PBE+D3(BJ) run on WVS2Se2 [P3m1, #156], (0001)-plane biaxial strain: +2%, cell clamped out of plane finished: density of states within about 0.2 eV of the Fermi level = 0.250 states/eV per atom, spin polarisation near the Fermi level = -55.99 %, largest spin moment on one atom = 0.766 μB, energy relative to the unstrained cell = 10.31 meV/atom, mean in-plane stress, positive in tension = 4.481 GPa
PBEsol run on Ge3Si3C [Cm, #8], uniaxially strained by +2% along [001] finished: calculated band gap = 0.00 eV
PET-MAD-S 1.6 (machine-learned potential) run on Ge5HfN8 [Pm] (remark: without LO-TO splitting) finished: highest zone-center phonon = 956 cm⁻¹
MACE-MPA-0 (machine-learned potential) run on InAlPSb [Pmm2, #25], under +1.5% shear between [010] and [100] finished: energy relative to the unstrained cell = 0.318 meV/atom, shear stress = 0.247 GPa
GFN1-xTB (tight binding) run on Si3Ge5 [P-43m] (remark: without LO-TO splitting) finished: highest zone-center phonon = 327 cm⁻¹
r2SCAN run on perovskite CaMnO3 [Pnma, #62] (remark: not the ground state) finished: volume = 10.4 Å³ per atom
PBE run on Li2Mg2NP [R3m, #160] finished: electron effective mass = 0.19 electron masses
PBE run on lead zirconium titanium oxide (Pb3ZrTi2O9) [P4mm, #99], (001)-plane biaxial strain: +2%, cell clamped out of plane finished: electron effective mass = 0.88 electron masses
PBEsol run on Cs2SnGeI6 [P4/m, #83], uniaxially strained by -1% along [100] finished: energy relative to the unstrained cell = 0.256 meV/atom, uniaxial stress, positive in tension = -0.182 GPa
vdW-DF-cx run on lithium niobium oxide (LiNbO3) [C2/m, #12] (remark: doubtful: it includes the strain energy of another functional's geometry) finished: formation energy = -2.70 eV per atom; vs experiment: LiNbO3 (R3c): formation enthalpy -1338 kJ/mol
PBEsol run on Na2LiSbO4 [P-6m2, #187], biaxially strained by +0.5% in the (0001) plane (remark: without LO-TO splitting) finished: highest zone-center phonon = 790 cm⁻¹
PET-OMat-S (machine-learned potential) run on tantalum chromium aluminum carbide (TaCrAlC) [P6_3mc, #186] finished: shear modulus (Hill average) = 106.9 GPa, Young's modulus (Hill average) = 262.1 GPa, elastic constant C11 = 297.2 GPa, elastic constant C12 = 85.13 GPa, elastic constant C13 = 103.5 GPa, elastic constant C33 = 257.1 GPa
PBE run on Ti3V3C2N4 [C2/m, #12] finished: calculated band gap = 0.00 eV
PBE run on InAl3N4 [Cm] finished: calculated smallest direct gap = 2.343 eV
WC run on hafnium zirconium carbide (Hf3Zr2C5) [C2/m, #12], uniaxially strained by -1.6% along [001] finished: density of states within about 0.2 eV of the Fermi level = 0.143 states/eV per atom
PBE run on GeReSe4 [P3m1, #156], under an applied pressure of 0.5 GPa finished: magnetic moment = 0.12 μB per atom